1. BaCu2SnSe4 (Ama2): DFT (r2SCAN) net magnetic moment μ 0.00 μB/atom
2. LiPd72Si23 (P1): DFT (r2SCAN) net magnetic moment μ 0.00 μB/atom
3. Pr3Si2S8Cl (C2/c): r2SCAN+rVV10 (remark: 4f moments left out) net magnetic moment μ 0.00 μB/atom
4. TlCu(SO4)(OH) (P21/m): r2SCAN+U+rVV10 (remark: the magnetic order is undecided) net magnetic moment μ 0.11 μB/atom
5. Pr3NiSn2 (Pnma): DFT (r2SCAN) (remark: 4f moments left out; the magnetic order is undecided) net magnetic moment μ 0.16 μB/atom
6. Ti63Bi (Fmm2): DFT (PBEsol) net magnetic moment μ 0.00 μB/atom
7. Li2ZnSe2 (P3m1): r2SCAN+rVV10 net magnetic moment μ 0.00 μB/atom
8. Sr16AlRh7Ta8O48 (I4/m): r2SCANh net magnetic moment μ 0.00 μB/atom
9. Sc5SiS4 (I4/m): DFT (r2SCAN) net magnetic moment μ 0.00 μB/atom
10. orthorhombic CaGe2O5: r2SCANh net magnetic moment μ 0.00 μB/atom
11. rutile RhO2: DFT (r2SCAN) (remark: the magnetic order is undecided) net magnetic moment μ 0.24 μB/atom
12. Co2SnAs (P21/c): r2SCAN+rVV10 (remark: the magnetic order is undecided) net magnetic moment μ 0.00 μB/atom